Simulation summary

crystal & system & functional & remark & result \\
\hline
amorphous In-Ga oxide (In:Ga = 3:1) & O atom (bonded to 3 In and 1 Ga; 3.18 Å from the defect) at an O vacancy (charge 0; the missing O was bonded to 3 In and 1 Ga; nearest metals Ga at 1.6 Å, In at 1.9 Å, In at 2.4 Å, In at 2.5 Å and In at 3.7 Å) & LAK on r2SCAN geometries & such values missed their lab check; a learned potential made the glass; the sign means little, as η is near 1 & quadrupole coupling C_Q of ¹⁷O 2.54 MHz \\
amorphous InGaZnO4 with a low mass density of 4.75 g cm⁻³ & O atom (bonded to 2 In and 2 Ga at 1.88 to 2.41 Å), sample 6, generated by quenching, no defect introduced & r²SCAN & such values missed their lab check; a learned potential made the glass & quadrupole coupling C_Q of ¹⁷O -3.04 MHz; field-gradient asymmetry η 0.86 \\
amorphous In-Ga-Zn oxide (In:Ga:Zn = 1:2:1) & O atom (bonded to 2 In and 1 Ga; 3.57 Å from the defect) at an O vacancy (charge 0; the missing O was bonded to 3 In; nearest metals In at 1.8 Å, In at 2.0 Å, In at 2.6 Å, Ga at 3.4 Å and Ga at 4.0 Å) & r²SCAN & such values missed their lab check; a learned potential made the glass; includes a lasting rearrangement of the glass & quadrupole coupling C_Q of ¹⁷O 4.77 MHz; field-gradient asymmetry η 0.22 \\
amorphous In-Ga-Zn-O (In:Ga:Zn = 2:1:2) & O atom (bonded to 2 In, 1 Ga and 1 Zn; 2.68 Å from the defect) at an O vacancy holding one H (charge -1; as H on metal; the missing O was bonded to 2 In and 2 Zn; nearest metals Zn at 2.0 Å, In at 2.1 Å, In at 2.3 Å, Zn at 2.4 Å and Ga at 2.7 Å) & HSE06 on r2SCAN geometries & such values missed their lab check; a learned potential made the glass; it may ionize in a larger cell; metals trap two of the electrons, and in HSE06 such forms are almost never as stable as charge +1 & quadrupole coupling C_Q of ¹⁷O 3.51 MHz \\
amorphous oxide of In and Zn in the atomic ratio 1:2 & O atom (bonded to 2 In and 2 Zn; 3.22 Å from the defect) at interstitial H (charge -1; as a hydroxyl; nearest metals Zn at 2.5 Å, Zn at 2.5 Å, Zn at 2.7 Å, In at 2.9 Å and Zn at 3.1 Å) & r²SCAN & such values missed their lab check; a learned potential made the glass; it may ionize in a larger cell; metals trap two of the electrons, and in HSE06 such forms are almost never as stable as charge +1; includes a lasting rearrangement of the glass & quadrupole coupling C_Q of ¹⁷O -2.31 MHz; field-gradient asymmetry η 0.71 \\
amorphous oxide of In and Zn in the atomic ratio 1:1 & O atom (bonded to 2 In and 2 Zn; 3.98 Å from the defect) at interstitial H (charge -1; as H on metal; nearest metals In at 2.0 Å, In at 2.0 Å, Zn at 2.8 Å, In at 2.9 Å and In at 3.8 Å) & LAK on r2SCAN geometries & such values missed their lab check; a learned potential made the glass; usually not the lowest form at this charge & quadrupole coupling C_Q of ¹⁷O 1.84 MHz \\
amorphous oxide of In and Zn in the atomic ratio 1:3 & O atom (bonded to 1 In and 4 Zn; 2.73 Å from the defect) at interstitial H (charge -1; as H on metal; nearest metals Zn at 1.7 Å, Zn at 1.7 Å, Zn at 2.9 Å, In at 2.9 Å and Zn at 3.1 Å) & LAK on r2SCAN geometries & such values missed their lab check; a learned potential made the glass; usually not the lowest form at this charge & quadrupole coupling C_Q of ¹⁷O 1.20 MHz \\
amorphous In-Ga-Zn-O (In:Ga:Zn = 3:1:2) & O atom (bonded to 2 In and 1 Zn; 3.91 Å from the defect) at interstitial H (charge -1; as H on metal; nearest metals Zn at 1.7 Å, In at 2.0 Å, Ga at 2.9 Å, Zn at 2.9 Å and Zn at 3.2 Å) & HSE06 on r2SCAN geometries & such values missed their lab check; a learned potential made the glass; usually not the lowest form at this charge & quadrupole coupling C_Q of ¹⁷O -3.54 MHz \\
amorphous In-Ga-Zn-O (In:Ga:Zn = 2:2:1) & O atom (bonded to 1 In and 2 Ga; 2.40 Å from the defect) at interstitial H (charge +1; as a hydroxyl; nearest metals Ga at 2.4 Å, In at 2.6 Å, In at 2.7 Å, In at 3.0 Å and Ga at 3.3 Å) & LAK on r2SCAN geometries & such values missed their lab check; a learned potential made the glass; includes a lasting rearrangement of the glass & quadrupole coupling C_Q of ¹⁷O 5.11 MHz \\
amorphous In-Ga-Zn-O (In:Ga:Zn = 4:2:3) & O atom (bonded to 2 In and 1 Zn at 1.89 to 2.05 Å) (the higher in coupling of 2 such), sample 3, generated by quenching, no defect introduced & r2SCAN with semicore states & such values missed their lab check; a learned potential made the glass & quadrupole coupling C_Q of ¹⁷O 5.63 MHz \\
amorphous In-Ga-Zn oxide (In:Ga:Zn = 1:1:4) & O atom (neighbours Zn at 2.02 Å (which has 5 O), Zn at 2.04 Å (4 O), In at 2.11 Å (4 O), Zn at 2.19 Å (6 O); 2.56 Å from the defect) at interstitial H (charge -1; as H on metal; nearest metals Zn at 1.7 Å, In at 1.8 Å, Zn at 2.6 Å, Ga at 3.2 Å and Zn at 3.2 Å) & r²SCAN & such values missed their lab check; a learned potential made the glass; usually not the lowest form at this charge & quadrupole coupling C_Q of ¹⁷O 3.44 MHz; field-gradient asymmetry η 0.86 \\
amorphous In-Ga-Zn-O (In:Ga:Zn = 1:3:2) & O atom (bonded to 1 In, 1 Ga and 1 Zn; 2.79 Å from the defect) at an O vacancy holding one H (charge -1; as H on metal; the missing O was bonded to 2 Ga and 1 Zn; nearest metals Zn at 1.2 Å, Ga at 1.8 Å, Ga at 2.2 Å, Zn at 3.1 Å and Zn at 3.6 Å) & LAK on r2SCAN geometries & such values missed their lab check; a learned potential made the glass; metals trap two of the electrons, and in HSE06 such forms are almost never as stable as charge +1; includes a lasting rearrangement of the glass & quadrupole coupling C_Q of ¹⁷O 4.14 MHz \\
amorphous In-Ga oxide (In:Ga = 1:1) & O atom (bonded to 1 In and 2 Ga at 1.85 to 2.09 Å) (the lower in coupling of 2 such), defect-free, quenched sample 4 & HSE06 on r2SCAN geometries & such values missed their lab check; a learned potential made the glass & quadrupole coupling C_Q of ¹⁷O 5.09 MHz \\
amorphous In-Ga-Zn-O (In:Ga:Zn = 2:1:1) & O atom (bonded to 3 In; 3.04 Å from the defect) at an O vacancy (charge +2; the missing O was bonded to 3 In; nearest metals In at 2.2 Å, In at 2.5 Å, Ga at 2.7 Å, Zn at 2.7 Å and Zn at 2.8 Å) & LAK on r2SCAN geometries & such values missed their lab check; a learned potential made the glass; includes a lasting rearrangement of the glass & quadrupole coupling C_Q of ¹⁷O 4.10 MHz \\
amorphous In-Ga-Zn-O (In:Ga:Zn = 1:3:6) & O atom (bonded to 2 In and 2 Zn at 1.94 to 2.21 Å), sample 1, generated by quenching, no defect introduced & r2SCAN with semicore states & such values missed their lab check; a learned potential made the glass; the sign means little, as η is near 1 & quadrupole coupling C_Q of ¹⁷O -1.50 MHz \\
amorphous oxide of Ga and Zn in the atomic ratio 5:1 & O atom (bonded to 3 Ga; 2.83 Å from the defect) at an O vacancy holding one H (charge -1; as H on metal; the missing O was bonded to 3 Ga; nearest metals Ga at 1.6 Å, Ga at 1.8 Å, Ga at 2.1 Å, Ga at 3.4 Å and Ga at 3.4 Å) & r²SCAN & such values missed their lab check; a learned potential made the glass; metals trap two of the electrons, and in HSE06 such forms are almost never as stable as charge +1 & quadrupole coupling C_Q of ¹⁷O 5.16 MHz; field-gradient asymmetry η 0.17 \\
amorphous oxide of Ga and Zn in the atomic ratio 1:2 & O atom (bonded to 4 Zn; 3.56 Å from the defect) at an O vacancy holding one H (charge -1; as H on metal; the missing O was bonded to 2 Ga and 1 Zn; nearest metals Zn at 1.6 Å, Ga at 1.8 Å, Zn at 3.0 Å, Ga at 3.2 Å and Zn at 3.3 Å) & HSE06 on r2SCAN geometries & such values missed their lab check; a learned potential made the glass; metals trap two of the electrons, and in HSE06 such forms are almost never as stable as charge +1 & quadrupole coupling C_Q of ¹⁷O 4.75 MHz \\
amorphous In-Ga-Zn oxide (In:Ga:Zn = 3:1:1) & O atom (bonded to 2 In and 1 Ga; 3.68 Å from the defect) at interstitial H (charge +1; as a hydroxyl; nearest metals In at 2.5 Å, Ga at 2.6 Å, In at 2.7 Å, In at 2.7 Å and In at 2.8 Å) & r²SCAN & such values missed their lab check; a learned potential made the glass & quadrupole coupling C_Q of ¹⁷O 4.33 MHz; field-gradient asymmetry η 0.63 \\
amorphous In-Ga-Zn-O (In:Ga:Zn = 1:1:2) & O atom (bonded to 2 In and 1 Zn; 3.49 Å from the defect) at an O vacancy holding one H (charge -1; as H on metal; the missing O was bonded to 1 In, 1 Ga and 2 Zn; nearest metals In at 1.7 Å, In at 2.1 Å, Zn at 2.2 Å, Ga at 2.7 Å and Zn at 3.2 Å) & r²SCAN & such values missed their lab check; a learned potential made the glass; metals trap two of the electrons, and in HSE06 such forms are almost never as stable as charge +1; includes a lasting rearrangement of the glass & quadrupole coupling C_Q of ¹⁷O 2.78 MHz; field-gradient asymmetry η 0.08 \\
amorphous oxide of In and Ga in the atomic ratio 1:5 & O atom (bonded to 2 In and 1 Ga; 3.45 Å from the defect) at interstitial H (charge -1; as H on metal; nearest metals Ga at 1.6 Å, In at 2.5 Å, Ga at 3.0 Å, Ga at 3.2 Å and Ga at 3.5 Å) & HSE06 on r2SCAN geometries & such values missed their lab check; a learned potential made the glass; usually not the lowest form at this charge & quadrupole coupling C_Q of ¹⁷O 5.01 MHz \\
amorphous oxide of Ga and Zn in the atomic ratio 1:5 & O atom (bonded to 4 Zn; 3.80 Å from the defect) at interstitial H (charge +1; as a hydroxyl; nearest metals Ga at 2.3 Å, Zn at 2.6 Å, Ga at 2.7 Å, Zn at 2.9 Å and Zn at 3.1 Å) & HSE06 on r2SCAN geometries & such values missed their lab check; a learned potential made the glass & quadrupole coupling C_Q of ¹⁷O 2.91 MHz \\
amorphous In2O3 & O atom (neighbours In at 2.01 Å (which has 6 O), In at 2.08 Å (5 O), In at 2.10 Å (5 O); 2.43 Å from the defect) at interstitial H (charge -1; as H on metal; nearest metals In at 1.8 Å, In at 1.9 Å, In at 3.2 Å, In at 3.3 Å and In at 3.4 Å) & HSE06 on r2SCAN geometries & such values missed their lab check; a learned potential made the glass; usually not the lowest form at this charge; includes a lasting rearrangement of the glass & quadrupole coupling C_Q of ¹⁷O 4.50 MHz; field-gradient asymmetry η 0.19 \\
glassy Ga2O3 & O atom (bonded to 2 Ga at 1.77 to 1.78 Å), sample 4, generated by quenching, no defect introduced & HSE06 on r2SCAN geometries & such values missed their lab check; a learned potential made the glass & quadrupole coupling C_Q of ¹⁷O -5.64 MHz \\
amorphous oxide of Ga and Zn in the atomic ratio 2:1 & O atom (bonded to 2 Ga and 2 Zn; 3.00 Å from the defect) at an O vacancy (charge 0; the missing O was bonded to 2 Ga and 1 Zn; nearest metals Ga at 1.5 Å, Ga at 1.7 Å, Zn at 2.2 Å, Ga at 3.2 Å and Ga at 3.3 Å) & LAK on r2SCAN geometries & such values missed their lab check; a learned potential made the glass & quadrupole coupling C_Q of ¹⁷O -3.16 MHz \\